Ag2In2GeSe6 (#9); r²SCAN+rVV10; ΔE_hull 7 meV atom⁻¹; energy of cohesion 3.35 eV atom⁻¹; density 5.75 g cm⁻³
C8H2I3NO4Pb (#144); r²SCAN+rVV10; first-order pressure coefficient of the electronic gap 5.0 meV/GPa; calculated change in band gap per unit volumetric strain -0.11 eV; calculated volume deformation potential of the minimum direct band gap -0.11 eV; hydrostatic bulk modulus 22.8 GPa
Na2LiVF6 (#14); r²SCAN+U shifted to the HSE06 gap; refractive index n (λ → ∞) 1.44; electronic dielectric constant 2.08; refractive index at 589 nm 1.45; Δn(λ → ∞) 0.005; double refraction for 589 nm light 0.005; Abbe value 76
Rb2SiOS2 (#12); r²SCAN+rVV10; avg. Bader charge (Rb) 0.83 e; avg. Bader charge (Si) 2.99 e; avg. Bader charge (O) -1.69 e; avg. Bader charge (S) -1.48 e
Pd6Au2Ga (#136); r²SCAN; real part of the dielectric function at 633 nm -7.8; absorptive part ε_2 of the complex permittivity for 633 nm light 18
BaGaAl (#5); r²SCAN; per-atom electron population of the occupied Al(3p) states 2.5; barycentre of the filled part of the Al 3p band referenced to the Fermi energy -2.48 eV
FrHgCl2 (#107); r²SCAN+rVV10; DOS effective mass m_d* of the conduction band 0.54 mₑ; electron effective density of states (Nc) at room temperature 1e+19 cm⁻³; splitting between the lowest and second-lowest conduction bands 3.85 eV; valence-band hole effective mass 0.39 mₑ; effective hole mass for density of states calculations 1.2 mₑ; 300 K effective density of valence-band states N_V 3.2e+19 cm⁻³
C5H6N2OS (P21/c); r²SCAN+rVV10; mean atoms-in-molecules (AIM) basin volume for C 8.3 Å³; mean atoms-in-molecules (AIM) basin volume for H 5.1 Å³; mean atoms-in-molecules (AIM) basin volume for O 17.4 Å³; mean atoms-in-molecules (AIM) basin volume for N 13.0 Å³; mean atoms-in-molecules (AIM) basin volume for S 32.2 Å³
Cd2Sn3O8 (C2/m); r²SCAN shifted to the HSE06 gap; refractive index n (λ → ∞) 1.93; electronic dielectric constant 3.71; refractive index at 589 nm 1.97; Δn(λ → ∞) 0.040; double refraction for 589 nm light 0.038; Abbe value 25
Mg3Ni2In4 (C2/m); r²SCAN; Ni–In nearest-neighbor distance 2.56 Å; Mg–Ni nearest-neighbor distance 2.66 Å; Mg–In nearest-neighbor distance 3.03 Å
Ti6VTe2 (#189); r²SCAN; per-atom electron population of the occupied Te(5p) states 4.4; barycentre of the filled part of the Te 5p band referenced to the Fermi energy -5.25 eV
EuIn2P2 (#194); r²SCAN+rVV10; elastic tensor component C11 116 GPa; elastic tensor component C12 34.9 GPa; elastic tensor component C13 35.3 GPa; elastic tensor component C33 104 GPa; elastic tensor component C44 34.5 GPa
Bi5Ru2O12 (#12); r²SCAN; per-atom electron population of the occupied Bi(6s) states 1.8; Bi 6s-band center vs. VBM (occupied states) -8.82 eV; per-atom electron population of the occupied Bi(6p) states 1.2; Bi 6p-band center vs. VBM (occupied states) -4.45 eV; per-atom electron population of the occupied Ru(4d) states 5.8; Ru 4d-band center vs. VBM (occupied states) -3.76 eV
Hf4PtZn3 (#25); r²SCAN; shear modulus 60.7 GPa; Young's modulus 158 GPa; Poisson's ratio (μ) 0.31; density 12.6 g cm⁻³; hydrostatic bulk modulus 135 GPa; universal anisotropy factor A_U 1.2
RbLi2BN2 (#139); r²SCAN; V/N 12.5 Å^3/atom
Zr2AuAl (#47); r²SCAN; ε″ (interband, 0.5 eV) 57; ε″ (interband, 0.75 eV) 36; ε″ (interband, 1 eV) 28; ε″ (interband, 1.25 eV) 22; ε″ (interband, 1.5 eV) 20; ε″ (interband, 2 eV) 18
CaNiOTe (#11); HSE; calculated smallest direct band-gap energy E_g,dir 1.54 eV; calculated energy gap including spin-orbit interaction 1.26 eV
Pd3Cu2Ag3 (Immm); r²SCAN; avg. Bader charge (Pd) -0.21 e; avg. Bader charge (Cu) 0.21 e; avg. Bader charge (Ag) 0.07 e
Ag4F3 (Amm2); r²SCAN; bulk modulus B 71 GPa
Fe2AuAl (#99); r²SCAN; V_zz(Al) -0.64 ×10²¹ V/m²; η of the EFG at Al 0.00; absolute value of eQV_zz/h at the aluminum nucleus 2.25 MHz; highest Al NQR frequency 0.676 MHz
Zr3Ir2AuAl3 (#189); r²SCAN; ε″ (interband, 0.5 eV) 8.5; ε″ (interband, 0.75 eV) 16; ε″ (interband, 1 eV) 32; ε″ (interband, 1.25 eV) 28; ε″ (interband, 1.5 eV) 40; ε″ (interband, 2 eV) 26
Li4Ag4Au (#139); r²SCAN; V/N 16.0 Å^3/atom
BaIr2Sn2 (#129); r²SCAN; total DOS at the Fermi energy calculated with SOC 0.55 per eV per atom
trirubidium arsenate (Rb3AsO4) (#62); r²SCAN; ΔE_hull 0.0 meV atom⁻¹; energy of cohesion 3.92 eV atom⁻¹; density 4.02 g cm⁻³